DFT results

Crystal  Space group  Case  Method  Remark  Result
cubic iridium copper nitride (IrCu3N)  Pm-3m  -  DFT-r2SCAN  -  DOS near E_F (about ±0.2 eV) 0.701 states/eV per atom
CrFeCo4Ge2  R-3m  on the lattice of CrFeRh4Ge2  DFT-PBE  doubtful  DOS near E_F (about ±0.2 eV) 0.396 states/eV per atom; spin polarisation in the vicinity of the Fermi level 78.48 %
Li2ZrMoO4  P-6m2  +3% biaxial strain in the (0001) plane  DFT-PBEsol  -  DOS near E_F (about ±0.2 eV) 0.660 states/eV per atom; E_strain 16.34 meV/atom
TiCoIrAl  Pmmm  +2% biaxial strain in the (010) plane  DFT-PBEsol  doubtful  DOS near E_F (about ±0.2 eV) 0.481 states/eV per atom
rhombohedral lead cadmium tin telluride (PbCdSnTe4)  R3m  uniaxially strained by -4.5% along [0001]  DFT-r2SCAN  -  DOS near E_F (about ±0.2 eV) 0.506 states/eV per atom
trigonal TaMoSSe3  P3m1  -  DFT-PBEsol  -  DOS near E_F (about ±0.2 eV) 0.444 states/eV per atom
RuIrGe  P4/nmm  -  DFT-PBEsol  -  DOS near E_F (about ±0.2 eV) 1.385 states/eV per atom
B2 CuPd  Pm-3m  +2% biaxial strain in the (001) plane, other dimensions held  AM05  doubtful  DOS near E_F (about ±0.2 eV) 0.655 states/eV per atom